Rh (Fm-3m), freestanding (110) thin film (t = 0.67 nm), 5 atomic layers, 300 K, current along [001]; RPBE on rescaled r2SCAN geometries (remark: not checked against measurements; functionals differ widely on its moments); width-normalised ballistic conductance for a chemical potential shift of -0.2 eV 13.2 G₀/nm; width-normalised ballistic conductance for a chemical potential shift of -0.1 eV 13.1 G₀/nm; width-normalised ballistic conductance for a chemical potential shift of +0.1 eV 14.1 G₀/nm; width-normalised ballistic conductance for a chemical potential shift of +0.2 eV 15.2 G₀/nm
hydrogenated amorphous silicon nitride (SiN:H) with 20% H (modelled as Si44N62H26), reaction Si-H + CH3OH → Si-OCH3 + H2 of one molecule with one Si-H bond, mean over 3 typical bonds; r2SCAN on r2SCAN+rVV10 geometries (remark: the same calculation in r2SCAN+rVV10 missed its lab check on reaction energies; the glass is a bond-switching model); reaction energy E_rxn (w.r.t. the isolated molecule and bare glass, by-product outgassed, negative if downhill) -0.28 eV
gaseous TaClBr, name: bromochlorotantalum; B2GP-PLYP-D3(BJ)//ωB97X-D3(BJ) (remark: the doublet is spin-contaminated, so the true gap may differ much; a ground state's spin is unsure); ΔE_elec (doublet − quartet) 0.14 eV
free-standing 2H-MoSe2 monolayer with As at the Se site; HSE06 (remark: not checked against measurements); neutral-defect formation energy with μ_As and μ_Se from solid As and solid Se 1.81 eV
SiH3CH3* → CH3* + SiH3* on Si-terminated RhSi(011) (MnP-type, b < a < c); r2SCAN+rVV10//rev-vdW-DF2 (remark: not checked against measurements); reaction energy E_rxn, non-interacting separate adsorbates -1.17 eV
gas-phase reaction SiH2(NMe2)2 + H2O → SiH2(NMe2)(OH) + HNMe2; ωB97M-V//PBE0-D3(BJ) (remark: not checked against measurements; the barrier from the reactants' complex may be much higher); single-step enthalpy of the transition state relative to separated reactants at 298 K 61.2 kJ mol⁻¹; Gibbs free energy of activation at 298 K and 1 bar (one step, relative to separated reactants) 109 kJ mol⁻¹; Gibbs free energy of activation at 500 K and 1 bar (one step, relative to separated reactants) 141 kJ mol⁻¹; Gibbs free energy of activation at 700 K and 1 bar (one step, relative to separated reactants) 173 kJ mol⁻¹
the reaction TiF2* → TiF* + F* on Al-terminated γ-TiAl(110); harmonic transition-state theory on rev-vdW-DF2 (remark: this method missed its lab check on barriers); log10 of the forward rate coefficient in s⁻¹ at 200 °C 0.9; log10 of the forward rate coefficient in s⁻¹ at 300 °C 3.1; log10 of the forward rate coefficient in s⁻¹ at 400 °C 4.5; log₁₀(k_−1/s⁻¹), reverse step, per site with θ = 1 for each reacting adsorbate, T = 300 °C 9.4
Ru (P63/mmc), vacancy-trapped hydrogen; r2SCAN+rVV10 on rescaled r2SCAN geometries (remark: not checked against measurements); log₁₀ c_v for 50% H trapping at 100 °C (c_v in vacancies per host atom) -7.4; log₁₀ c_v for 50% H trapping at 400 °C (c_v in vacancies per host atom) -4.2; log₁₀ c_v for 50% H trapping at 800 °C (c_v in vacancies per host atom) -2.8
hydrogen interstitial close to the amorphous ZrO2/amorphous SiO2 interface, 0.8 Å into the amorphous SiO2 from interface 1, bonded to 1 O at charge +1, bonded to 1 Zr at charge -1; r2SCAN (remark: one site in one model; includes a wider rearrangement of the stack; the H stays a proton, with its electrons on the stack's own atoms; not converged with the cell's size; its depth differs with its charge; the same calculation in HSE06 missed its lab check); Hubbard U of the defect level, U_eff, with q = 0 as the middle charge state -1.79 eV
gaseous Al2I6 in the saturated vapor over solid Al2I6, molecular crystal, space group P21/c, 2 formula units per primitive cell; rev-vdW-DF2 (remark: this method missed its lab check on differences between like compounds; melting and decomposition are ignored; a very soft mode may overstate the entropy and pressure; this functional's sublimation energies depend on the pseudopotentials); mole fraction in the saturated vapor at a total pressure of 1 Torr 0.80
Ar–Pt pair (neutral atoms, isolated), lowest electronic state found, spin-unrestricted; scalar-relativistic ωB97M-V (remark: unlike r2SCAN's); twice the total spin projection (2S_z) at 2.4 Å 0.00; twice the total spin projection (2S_z) at 2.6 Å 0.00
polar orthorhombic Hf0.5Zr0.5O2 (space group Pca2_1) with 12.5% of the cations replaced by Y and 12.5% by Ta, stress-free, one quasi-random Hf12Zr12Y4Ta4O64 cell, single domain, axis 1 the long one and 3 along the polarization as counted from fluorite; r2SCAN (remark: not checked against measurements); e33 piezoelectric coefficient -1.60 C/m²; e31 piezoelectric coefficient -2.36 C/m²; e32 piezoelectric coefficient -1.80 C/m²; e15 piezoelectric coefficient -0.37 C/m²; e24 piezoelectric coefficient 0.70 C/m²
bare (100)-oriented germanium surface with asymmetric dimers in a primitive (2×2) pattern, Cl atom (bonded to Hf; one of 3 alike) of intact adsorbed HfCl4, coverage 0.78 per nm²; r2SCAN ΔSCF on r2SCAN+rVV10 geometries (remark: not checked against measurements); ΔBE(Cl 2p3/2) vs. Cl bonded to Hf in HfCl4(g) -2.82 eV; initial-state Cl 2p3/2 chemical shift referenced to Hf-bonded Cl in the free HfCl4 molecule -0.81 eV; screening contribution to the Cl 2p3/2 binding energy shift with respect to Cl bound to Hf in gaseous HfCl4 -2.01 eV
amorphous InGaZnO4, Ga atom (bonded to 5 O; to 4 O without the defect; 3.57 Å from the defect) at interstitial H (charge -1; as H on metal; nearest metals Zn at 1.7 Å, Ga at 1.7 Å, Ga at 3.1 Å, In at 3.4 Å and In at 3.4 Å); r2SCAN (remark: not checked against measurements; a learned potential made the glass; usually not the lowest form at this charge; includes a lasting rearrangement of the glass; without the cell's charged background, about 0.2 eV higher per unit of positive charge; with the core hole its sign may differ); ΔE_B(Ga 1s, initial state) with respect to the pristine-film Ga average -0.07 eV; initial-state ΔBE(Ga 1s) vs. the same atom without the defect -0.24 eV
the aqueous equilibrium [Ni(H2O)6]²⁺ + C3H3N2⁻ ⇌ [Ni(C3H4N2)(OH)(H2O)4]⁺ + H2O, ligand, in any protonation state: imidazole; ωB97M-V/C-PCM//B3LYP-D4 with no outer waters (remark: the same calculation in ωB97M-V/SMD missed its lab check); log₁₀ K_bind (25 °C) 14.6
monoclinic Hf0.5Zr0.5O2 (P21/c), clamped to the polar phase's (001) plane at +1% biaxial strain, in its own lowest orientation, one quasi-random Hf16Zr16O64 cell; HSE06 on r2SCAN+rVV10 geometries (remark: not checked against measurements); ΔE_HOMO relative to the polar Pca2_1 film, aligned at the anions -0.05 eV; conduction band minimum relative to that of the polar Pca21 film (aligned at the anions) -0.32 eV
Au (Fm-3m), Sc substituting for Au at an intrinsic stacking fault (ISF) on (111); r2SCAN (VASP) (remark: not checked against measurements); segregation energy at the site closest to the fault plane (negative = bound) 0.021 eV; segregation energy at the lowest-energy site near the fault (negative = bound) -0.006 eV
SiH4 adsorbed on a bare GaP(110) slab, coverage 0.80 per nm², intact; r2SCAN+rVV10; shortest H_ads–Ga_surf bond distance 2.05 Å; largest Si-H bond length change, adsorbed minus free molecule 0.031 Å
interstitial B at the Σ5 (310)[001] STGB in CaF2-type NiSi2, most stable site, one solute atom per 0.92 nm²; r2SCAN; nearest Si neighbour distance from the B solute 2.01 Å; nearest Ni neighbour distance from the B solute 2.08 Å; Bader partial charge of the B impurity atom -2.39 e; Voronoi volume V_V of solute B 10.2 Å3
B on W's site in amorphous W2N, mean over sites; r2SCAN (remark: not checked against measurements; a learned potential made the glass; some hops end in hardly any well; some hops don't start from their lowest state; sites were chosen for an easy hop of the host's atom); migration barrier into a neighboring W vacancy 1.71 eV
amorphous SiO2 with 4.1 OH/nm², inhibitor layer of 1-hexyne (bound by BuCCH + H* → C6H11*), 1.45 nm² cell, 0.7 molecules per nm²; r2SCAN+rVV10 (remark: one patch of a glass that a learned potential made; the slab has a lower form; this layer may not form); mean C–O bond distance between adsorbate and surface 1.38 Å; average Bader partial charge of the largest surface-bound fragment of a molecule 0.65 e; change in the cell's dipole moment from the uninhibited surface (positive if its positive end points outward) -0.08 e Å
gaseous CrS3, name: chromium trisulfide; CCSD(T)//ωB97X-D3(BJ) (remark: not checked against measurements); EA (adiabatic) 3.68 eV
amorphous Al2O3 with 7.2 OH/nm², reaction O-H* + Ru(EtCp)(NC4H4) → O-Ru(NC4H4)* + EtCpH (Ru(EtCp)(NC4H4) = (ethylcyclopentadienyl)(pyrrolyl)ruthenium), 1.11 nm² cell; r2SCAN+rVV10 (remark: this method missed its lab check on barriers; a lower path may exist; one patch of a glass that a learned potential made; the slab has a lower form); barrier height measured from the adsorbed state 2.65 eV; transition-state energy referenced to the reactants at infinite separation 0.68 eV
clean CoSi2(111) with the surface stacking sequence Si/Co/Si, surface Co atom (bonded to 7 Si, and to Si of the adsorbate; 0.5 Å below the adsorbate-free surface's top heavy atom) beside reacted SiH2I2 (split into SiH2 (on Co and Si) and 2 × I (on Co and Si)), coverage 0.91 per nm²; r2SCAN+rVV10 (remark: other products may be lower); min. Co-Si bond distance 2.25 Å; longest Co–Si bond length 2.39 Å; Co(surface)-Si(adsorbate) bond distance 2.25 Å
Ca-substituted polar orthorhombic Hf0.5Zr0.5O2 with Ca on 3.12% of cation sites and 1.56% of the O sites vacant to compensate it, (001) film at +2% biaxial strain, one quasi-random Zr16Hf15CaO63 cell, single domain, axis 1 the long one and 3 along the polarization as counted from fluorite; r2SCAN+rVV10 (remark: not checked against measurements); e33 piezoelectric coefficient -1.99 C/m²; e31 piezoelectric coefficient -2.67 C/m²; e32 piezoelectric coefficient -1.92 C/m²; e15 piezoelectric coefficient -0.50 C/m²; e24 piezoelectric coefficient 0.46 C/m²
gas-phase dissociative electron attachment e⁻ + NEt3 → NEt2 + C2H5⁻, parent molecule: triethylamine; CCSD(T)//ωB97X-D3(BJ) (remark: not checked against measurements); thermochemical threshold at 0 K 3.41 eV
hafnium zirconium oxide HfZrO4 (Pc), Ti-for-Hf substitution (Ti(Hf)), polar orthorhombic phase, Hf and Zr in alternate (001) planes, charge +2, spin 1, about C1 symmetry, nucleus: O with 2 Zr at 2.19 to 2.31 Å, 1 Ti at 2.21 Å and 1 O at 2.49 Å, with the most spin; HSE06 (remark: a lower, rearranged state exists); p-orbital spin population in the atom's PAW sphere 0.688 electrons
Ca-Mg-Pt compound Ca2MgPt2 (Immm), r2SCAN structure, axes a < b < c; LAK + Boltzmann transport with a constant mean free path (remark: not checked against measurements); orbital contribution to the transverse MR ratio (3-axis avg., B·λ = 100 T·nm) 1.0 %; orbital contribution to the transverse MR ratio (3-axis avg., B·λ = 1000 T·nm) 29 %; longitudinal orbital MR ratio [ρ(B) − ρ(0)]/ρ(0) at Bℓ = 100 T nm, three-axis mean 0.47 %; longitudinal orbital MR ratio [ρ(B) − ρ(0)]/ρ(0) at Bℓ = 1000 T nm, three-axis mean 10 %
gas-phase dissociative electron attachment e⁻ + In(iPr-fmd)2 → In(iPr-fmd) + iPr-fmd⁻, iPr-fmd: N,N'-diisopropylformamidinato; PBE0-D3(BJ)//ωB97X-D3(BJ) (remark: not checked against measurements); thermochemical threshold at 0 K -0.37 eV
CH(ads) on NiSi(111), mixed Ni–Si termination, 1.16 nm² cell; optB88-vdW//rev-vdW-DF2 (remark: not checked against measurements); adlayer formation energy per adsorbate at 0.9/nm², with gaseous CH4 and H2 as reference states 0.96 eV; adlayer formation energy per adsorbate at 3.5/nm², with gaseous CH4 and H2 as reference states 1.08 eV; adlayer formation energy per adsorbate at 5.2/nm², with gaseous CH4 and H2 as reference states 1.07 eV
amorphous InGaZnO_x (In/Ga/Zn molar ratio 1/1/4), Zn atom (with a share of the trapped electrons; neighbours O at 2.01, 2.02 and 2.04 Å; nearest metal Zn at 2.55 Å; 1.87 Å from the defect) at an O vacancy (charge 0; the missing O was bonded to 4 Zn; nearest metals Zn at 1.7 Å, Zn at 1.9 Å, Zn at 1.9 Å, Zn at 3.0 Å and In at 3.4 Å); r2SCAN (remark: a learned potential made the glass); defect-induced increase in the s-electron population of the atom's sphere 0.07
tetragonal (P42/nmc) HfO2 with Sc on 18.8% of the cation sites and compensating vacancies on 4.69% of the O sites, stress-free, one quasi-random Hf26Sc6O61 cell; r2SCAN (remark: the same calculation in r2SCAN+rVV10 missed its lab check; the polar phase is strongly distorted; a more distorted form of the stress-free polar phase is lower; the tetragonal cell is distorted, and is tetragonal only on average; nearer to cubic than to tetragonal); total energy relative to the ferroelectric orthorhombic phase (Pca21) -31.9 meV per formula unit